DFT results

PBE0-D3(BJ)/SMD//B3LYP-D4 predicts that the reaction of H3O⁺(aq) with the ScN model cluster ScF2(H2O)-NHSc(OH)2(H2O) that hydrolyzes the Sc–N bond (1 M etchant, +3 explicit H2O, hydrolytic cleavage) (remark: this method missed its lab check; the metal has fewer neighbors than in many solids, so may react far more easily than its film; the metal may hold too few waters; ωB97M-V's barriers on metals are below measured ones; forms with a further bridge, which can be much lower, were left out) has an activation free energy at 25 °C (largest rise from the reactants or any earlier minimum) of 49.7 kJ/mol and a log₁₀(k_TST/s⁻¹) per bond (25 °C, [etchant] = 1 M) of 4.1.